Simulation summary

Formula  Space group  Functional  Remark  E_f [eV atom⁻¹]
TaSiC2  P3m1  PBE  doubtful: it includes the strain energy of another functional's geometry  0.00
CdZnW2O8  P2  PBE  doubtful: it includes the strain energy of another functional's geometry  -1.94
Ni₂Au₂NaP₄  P-3m1  PET-OMat-S (machine-learned potential)  -  -0.12
Hg₂PdPt  C2/m  PET-OMAD-S (machine-learned potential)  -  -0.08
Pb₃STe₂  I4/mmm  PBEsol  -  -0.38
ordered Sr₀.₅Ca₀.₅Cd₂Bi₂  P2/m  PBE  doubtful: it includes the strain energy of another functional's geometry  -0.35
NaH₆TeO₆F  R3  SevenNet-0 (machine-learned potential)  -  -1.27
Pb2Zr2Se3Te3  Amm2  PET-OMat-S (machine-learned potential)  -  -0.74